Calculated properties

r2SCAN gives Ta8Sn (space group I4/mmm) a volume per atom of 18.4 Å³ per atom.
HSE06 + SOC predicts that the Al0.9375Ga0.0625N/GaN interface (substrate: AlN(0001)) has a barrier height for electrons going from the first layer to the second layer of -1.29 eV, a computed bandgap of the first layer of 5.47 eV and a computed bandgap of the second layer of 3.32 eV.
r2SCAN+rVV10 gives WS2(0001) (P6_3/mmc)/As2S3(010) (P2_1/c) a W_sep of 0.285 J m-2, a shortest interatomic distance across the interface of 3.15 angstrom and a dipole-induced potential shift at the interface of -0.00967 eV.
r2SCAN+rVV10 with HSE06 band edges predicts that I-42d ZnCN2(110) on Pm-3m SrTiO3(110) has a barrier height for holes going from the film to the substrate of 1.07 eV and a barrier height for electrons going from the substrate to the film of 2.65 eV.
r2SCAN+rVV10 with HSE06 band edges gives Cmcm FeAl6(100) on Pa-3 RuTe2(110) (remark: this method failed a lab check: a barrier's change between two metals on one substrate) an electron injection barrier of -0.0608 eV and a hole injection barrier of 0.762 eV.
r2SCAN+rVV10 gives the Al(111)/single-layer BiOBr junction a work of adhesion W_adh for rigid separation of 0.282 J m-2, a height of the monolayer above the substrate surface of 3.45 angstrom, a contact work function of 4.09 eV and a vacuum-level shift ΔE_vac upon sheet adsorption of 0.384 eV.
r2SCAN+rVV10 gives HgCdTe2(100) (P-4m2) [zincblende (110)]/Mg2GeO4(110) (Fd-3m) a W_sep of 0.842 J m-2, a shortest interatomic distance across the interface of 2.20 angstrom and a dipole-induced potential shift at the interface of 0.641 eV.
r2SCAN+rVV10 gives Fm-3m Cu(110) on P21/c NdCuS2(001) a shortest interatomic distance across the interface of 2.21 angstrom and a dipole-induced potential shift at the interface of 0.196 eV.
r2SCAN+rVV10 predicts that SrCl2(111) (Fm-3m)/MoSe2(0001) (P6_3/mmc) has a W_sep of 0.202 J m-2, a shortest interatomic distance across the interface of 3.34 angstrom and a dipole-induced potential shift at the interface of 0.0858 eV.
r2SCAN+rVV10 gives Sr2NBr(0001) (R-3m)/Ge(100) (Fd-3m), fit 2 a W_sep of 0.428 J m-2, a shortest interatomic distance across the interface of 2.64 angstrom and a dipole-induced potential shift at the interface of -0.394 eV.
r2SCAN+rVV10 with HSE06 band edges gives RbLaS2(10-14) (R-3m) grown on Si3Ge(112) (P-4m2) [diamond structure (110)] a barrier height for holes going from the film to the substrate of -2.25 eV and a barrier height for electrons going from the substrate to the film of 0.356 eV.
r2SCAN+rVV10 gives PdCu3(110) (Pm-3m)/SrIn2P2(0001) (P6_3/mmc) (remark: this method failed a lab check: work of separation) a W_sep of 2.69 J m-2.
r2SCAN+rVV10 with HSE06 band edges gives P212121 BaSiO3(001) on P-4m2 AlInAs2(100) [zincblende (110)] a barrier height for holes going from the film to the substrate of -2.98 eV and a barrier height for electrons going from the substrate to the film of 2.08 eV.
r2SCAN+rVV10 with HSE06 band edges gives Cu(100) (Fm-3m)/InVO4(011) (Cmcm) (remark: this method failed a lab check: a barrier's change between two metals on one substrate) an electron injection barrier of 1.02 eV and a hole injection barrier of 3.62 eV.
r2SCAN+rVV10 with HSE06 band edges predicts that Al(100) (Fm-3m)/Gd3BiO3(100) (C2/m) (remark: this method failed a lab check: a barrier's change between two metals on one substrate; 4f levels left out) has an electron injection barrier of 0.854 eV and a hole injection barrier of -0.233 eV.
r2SCAN+rVV10 predicts that Ru2B3(10-10) (P6_3/mmc)/RbTmO2(10-14) (R-3m), fit 2 has a shortest interatomic distance across the interface of 1.34 angstrom and a dipole-induced potential shift at the interface of 3.26 eV.
r2SCAN+rVV10 with HSE06 band edges predicts that P21/c NdS2(010) on Pm-3m BaSnO3(100), fit 2 (remark: 4f levels left out) has a barrier height for holes going from the film to the substrate of 2.42 eV and a barrier height for electrons going from the substrate to the film of 0.851 eV.
r2SCAN+rVV10 gives YPt3(100) (Pm-3m)/Cu3TaTe4(100) (P-43m) a shortest interatomic distance across the interface of 2.63 angstrom and a dipole-induced potential shift at the interface of 0.983 eV.
r2SCAN+rVV10 predicts that I-42d ZnGeP2(100) on Cmcm Ta3N5(110) has a W_sep of 1.06 J m-2, a shortest interatomic distance across the interface of 1.85 angstrom and a dipole-induced potential shift at the interface of 0.209 eV.
r2SCAN+rVV10 gives Pm-3m BaZrO3(110) on F-43m ZnS(110) a W_sep of 1.15 J m-2, a shortest interatomic distance across the interface of 1.90 angstrom and a dipole-induced potential shift at the interface of -1.66 eV.
r2SCAN+rVV10 with HSE06 band edges predicts that F-43m CdS(110) on F-43m ZnTe(110) has a barrier height for holes going from the film to the substrate of -1.27 eV and a barrier height for electrons going from the substrate to the film of -1.20 eV.
r2SCAN+rVV10 with HSE06 band edges predicts that SrIn2P2(0001) (P6_3/mmc) grown on Ge(111) (Fd-3m) has a barrier height for holes going from the film to the substrate of -0.291 eV and a barrier height for electrons going from the substrate to the film of 0.0410 eV.
r2SCAN with HSE06 band edges predicts that In/GaAs(100) (remark: this method failed a lab check: a barrier's change between two contacts on one III–V crystal; this method failed a lab check: a barrier's change between two nitrides or other such compounds on Si or Ge) has an electron injection barrier of 0.849 eV and a hole injection barrier of 0.376 eV. In the lab, In on GaAs shows a Schottky barrier for electrons of 0.83 eV (300 K, n-type, highest reported value) and a Schottky barrier for holes of 0.55 eV (single crystal, (110) face, in situ cleaved, p-type, UPS).
r2SCAN+rVV10 gives Cmcm Y3Ge4(001) on Pna21 MgGeN2(010) (remark: this method failed a lab check: work of separation) a W_sep of 1.86 J m-2.